Calculated properties

With PBEsol ΔSCF on r2SCAN+rVV10 geometries, we obtain for a C atom (in C8H21N2Sn; bonded to 3 H and C; one of 3 alike) of the adsorbed product of the step O-H* + Sn(tBu)(NMe2)3 → O-Sn(tBu)(NMe2)2* + HNMe2 on OH-terminated α-cristobalite SiO2(101) bearing 4.9 single Si–OH groups per square nanometer (adsorbate coverage of 0.61 per nm²) (remark: its lab check passed, but had no case like this; the product may have lower forms) a BE(C 1s) relative to E_vac of the surface prior to adsorption (single-line experimental calibration) of 290.53 eV.

Calculations on a Mo atom (in Cl4Mo; bonded to 4 Cl, and to 2 Au of the surface) of the adsorbed product of the step MoCl5 → MoCl4* + Cl* on Au(111) (clean surface) (adsorbate coverage of 0.86 per nm²) with RPBE ΔSCF on r2SCAN+rVV10 geometries (remark: its lab check passed, but had no case like this; the real surface's full reconstruction is left out; its calibration, in a metal, may not carry over; the product may have lower forms; about the mean of a spin-split line; less sure for a transition metal in a compound) yield a Mo 3d5/2 BE (vs. EF, one-point calibration to experiment) of 228.46 eV.

Calculations on iron incorporated on the silicon sublattice in Mo3Si (trimolybdenum silicide) [Pm-3n, cubic] (element-rich limits at μi = μi(pure element) or where a vacancy formation energy reaches zero, other compounds neglected) with r2SCAN (remark: not checked against measurements) yield a solution energy of Fe under Mo-rich conditions, relative to bulk Fe of 0.34 eV and a solution energy of Fe under Si-rich conditions, relative to bulk Fe of 1.66 eV.

Calculations on the gas-phase ligand exchange WO2Cl2 + Al(C2H5)3 → WO2(C2H5)Cl + Al(C2H5)2Cl with PW6B95-D3(BJ)//ωB97X-D3(BJ) (remark: not checked against measurements) yield a heat of reaction ΔH at 298 K of -66.1 kJ mol⁻¹.

Calculations on an O vacancy holding one H (charge 0; as H on metal; the missing O was bonded to 2 In and 1 Ga; nearest metals In at 2.0 Å, In at 2.1 Å, Ga at 2.2 Å, Ga at 3.4 Å and In at 3.5 Å) in amorphous InGaZnO4 cooled from the melt at 270 K/ps with r2SCAN (remark: not checked against measurements; a learned potential made the glass; the structure isn't a minimum in HSE06; this form is never the stable one in HSE06) yield a standard deviation of the complete electron paramagnetic resonance line shape from hyperfine coupling to indium, gallium and hydrogen nuclei of 307.5 mT, an rms width of the whole ESR spectrum from In, Ga and H hyperfine coupling with the dominant nucleus omitted of 82.7 mT and a participation ratio P of the spin distribution (~170-atom cell, whole cell = 1) of 0.056.

With optB88-vdW on rev-vdW-DF2 geometries, we obtain for an ordered monolayer of the thiol C8H18S (R-SH → RS* + H*, R = octyl, H* on a surface anion) on clean monoclinic ZrO2(001) (coverage 3.73 molecules nm⁻², 1 per surface cell) (remark: this kind of calculation missed its lab check; such changes were mostly too negative; the surface may rebuild to a lower form) a ΔΦ (vacuum level shift, no band bending) of -1.06 eV.

With r2SCAN, we obtain for an In atom (bonded to 5 O; 2.67 Å from the defect) at interstitial H (charge +1; as a hydroxyl; nearest metals Zn at 2.5 Å, Zn at 2.5 Å, In at 2.6 Å, In at 2.7 Å and In at 2.8 Å) in In-Ga-Zn oxide (amorphous, 1:3:2 metal atomic ratio) (remark: not checked against measurements; a learned potential made the glass; without the cell's charged background, about 0.2 eV higher per unit of positive charge; with the core hole its sign may differ) an In 1s binding energy shift in the initial-state approximation, relative to the In mean in the pristine film of 0.36 eV and an initial-state In 1s core-level binding energy shift relative to the same atom in the defect-free structure of 0.31 eV.

Calculations on an O vacancy near the interface between monoclinic ZrO2(001) and amorphous SiO2, ZrO2 on top (distance from interface 2 into m-ZrO2: 0.8 Å, site bonded to 2 zirconium atoms) with HSE06 (remark: one site in one model; a lower electronic state wasn't relaxed; this method missed its lab check) yield an effective U for charge state -1 of 0.52 eV.